Calculated properties

Calculations on the reaction Nb-O + NH3 → Nb-NH2 + H-O of one molecule with one Nb-O bond in Nb2O5 (amorphous) (scission of a representative 2 Å bond, with 6 O around the attacked niobium and 2 Nb subtending 148° at the leaving oxygen) with r2SCAN on r2SCAN+rVV10 geometries (remark: the same calculation in r2SCAN+rVV10 missed its lab check on reaction energies; a learned potential made the glass; other bonds change too; the search is unsure in glasses with a metal; the attacked bond doesn't fully break) yield a product-state energy with the free molecule plus empty glass as the zero of energy (negative = more stable) of 0.68 eV.
Calculations on a hydroxyl's O at interstitial H (charge +1) in amorphous In-Zn-O with In:Zn = 1:3 with r2SCAN with half a core hole (remark: such values missed their lab check; a learned potential made the glass; some sites include a lasting rearrangement of the glass) yield an O K-edge XANES onset at 0.25 Mb (mean of the 8 sites with 1 In and 2 Zn nearest neighbours, broadened by 1 eV, energy scale aligned to the measured ZnO peak) of 533.47 eV, a mean O K-edge NEXAFS onset of the 12 sites having 3 Zn as bonded neighbours (threshold of 0.25 Mb, spectra broadened by 1 eV and calibrated to the experimental peak of ZnO) of 533.71 eV, a mean O K-edge centroid energy for 31 sites (528–548 eV window, 1 eV broadening, calibrated against the experimental ZnO peak) of 540.05 eV, a spectral centre of mass of the O K-edge absorption (528 to 548 eV, 1 eV smearing, calibrated using the measured peak of ZnO, minimum among 31 sites) of 539.35 eV, a max E_centroid across 31 sites for O K-edge XAS (528–548 eV, 1 eV broadening, calibrated on the measured ZnO peak) of 540.67 eV and a 1σ spread of the O K-edge absorption centroid over 31 sites of 0.26 eV.
Calculations on C on O's site next to Si on Hf's site in monoclinic HfO2 (P21/c) (on the O site with 4 Hf neighbours at a mean 2.20 Å, net spin 0 μB at charge +2 and 1 μB at charge +1, in a metastable form at charge +2) with DD-r2SCAN (remark: it has rearranged away from the named sites; one charge is never the lowest (negative U); such values missed their lab check) yield a ΔE_rel at q = +2, initial geometry q = +1 of 1.31 eV, a S_HR in charge state +2, from the geometry of charge state +1 of 33, an effective phonon energy ħΩ in charge state +2, along the +2/+1 configuration coordinate of 34 meV, a ΔE_rel at q = +1, initial geometry q = +2 of 1.30 eV, a S_HR in charge state +1, from the geometry of charge state +2 of 35 and an effective phonon energy ħΩ in charge state +1, along the +2/+1 configuration coordinate of 32 meV.
Calculations on α-Ga2O3 (R-3c) with Cl on 2.08% of the O sites (1.3×10²¹ cm⁻³) (periodic array of neutral dopants, at the undoped r2SCAN lattice, no spin-orbit coupling) with LAK on r2SCAN geometries (remark: the same calculation in HSE06 missed its lab check) yield a calculated change in E_g on adding as many electrons to the undoped host in jellium of -0.014 eV, an optical effective mass of the undoped host with the same number of electrons added in a jellium background of 0.438 m_0 and a bare free-carrier plasmon energy of the impurity-free host with the same number of added electrons in jellium of 2.02 eV.
With r²SCAN, we obtain for an O atom (bonded to 2 Ga and 1 Zn; to 3 Ga without the defect; 2.73 Å from the defect) at an O vacancy (charge +2; the missing O was bonded to 3 Ga; nearest metals Ga at 2.1 Å, Ga at 2.6 Å, Ga at 2.7 Å, Ga at 2.9 Å and Ga at 3.8 Å) in amorphous Ga-Zn-O with Ga:Zn = 5:1 (remark: not checked against measurements; a learned potential made the glass; includes a lasting rearrangement of the glass; without the cell's charged background, about 0.2 eV higher per unit of positive charge; with the core hole its sign may differ) an initial-state O 1s core-level binding energy shift relative to the O average in the defect-free film of 0.08 eV and an O 1s binding energy shift without final-state effects, relative to the same atom in the absence of the defect of -0.28 eV.
Calculations on an O atom (bonded to 2 In and 1 Ga; 3.93 Å from the defect) at interstitial H (charge -1; as a hydroxyl; nearest metals Ga at 2.5 Å, Ga at 2.5 Å, In at 2.6 Å, In at 2.7 Å and In at 2.8 Å) in amorphous In-Ga-Zn-O (In:Ga:Zn = 4:1:1) with r²SCAN (remark: such values missed their lab check; a learned potential made the glass; the structure isn't a minimum in HSE06; metals trap two of the electrons, and in HSE06 such forms are almost never as stable as charge +1) yield a nuclear quadrupole coupling constant C_Q of ¹⁷O of 4.30 MHz and an electric field gradient asymmetry parameter of 0.23.
With r2SCAN with HSE06 band edges, we obtain for W on Zn's site in Zn2SnO4 (P4122) (on the 4a site with 6 O neighbours at a mean 2.13 Å, in the growth that favours it most, with chemical potentials relative to the elements of -1.16 eV for W and -0.48 eV for Zn) (remark: a lower state may be missing; not checked against measurements) an E_f(q = +2, E_F = E_VBM) of -3.52 eV.
Calculations on an O atom (bonded to 2 Ga and 1 Zn; 3.02 Å from the defect) at an O vacancy with one H 2.2 Å away (charge -1; as H on metal; the missing O was bonded to 2 Ga and 2 Zn; the metals nearest to the vacant site are Ga at 1.4 Å, Ga at 1.6 Å, Zn at 2.1 Å, Zn at 2.6 Å and Zn at 2.7 Å) in amorphous Ga-Zn oxide (Ga:Zn = 1:1) with r²SCAN (remark: such values missed their lab check; a learned potential made the glass; metals trap two of the electrons) yield a nuclear quadrupole coupling constant C_Q of ¹⁷O of 5.53 MHz and an electric field gradient asymmetry parameter of 0.47.
With HSE06, we obtain for H on Se's site in Zn4SeS3 (P-43m) (an ordered alloy, with the pure elements as reservoirs) (remark: not checked against measurements) a formation energy for E_F in the middle of the band gap of 2.91 eV, a preferred defect charge q with the electron chemical potential at mid-gap of 1 e, an E_f(q = +1, E_F = E_VBM) of 1.39 eV and an E_f(q = -1, E_F = E_VBM) of 6.05 eV.
Calculations on the C-Sc pair (C_N–Sc_Al) in wurtzite aluminum nitride (ground-state configuration in each charge state) with r²SCAN (remark: not checked against measurements) yield a lowest eigenvalue of the elastic dipole tensor in charge state 0 (positive for lattice expansion) of 6.8 eV, an intermediate eigenvalue of the elastic dipole tensor in charge state 0 (positive for lattice expansion) of 17.2 eV and a largest eigenvalue of the defect force-dipole tensor at charge 0 (positive when the defect expands the lattice) of 17.2 eV.
Calculations on the oxygen vacancy near the interface between Al2O3 and Ga-terminated GaAs(001) (5.9 Å into the amorphous Al2O3 from interface 2, the lower cation-terminated (001) face of GaAs against Al2O3, at a site bonded to 3 Al, Fermi level at the VBM of GaAs, against O2 molecules) with HISS (remark: one site in one model; not checked against measurements) yield a formation energy for a defect charge of +1 of 5.47 eV and a formation energy for a defect charge of 0 of 6.67 eV.
With TASK on r2SCAN geometries, we obtain for GaSb (F-43m) with Si on 1.56% of the Sb sites (2.7×10²⁰ cm⁻³) (periodic array of neutral dopants, at the undoped r2SCAN+rVV10 lattice, no spin-orbit coupling) (remark: the same calculation in HSE06 missed its lab check) a blue shift of the absorption edge of 0.312 eV, an optical m* for p-type carriers of 0.295 m_0 and an intraband plasma frequency of 1.13 eV.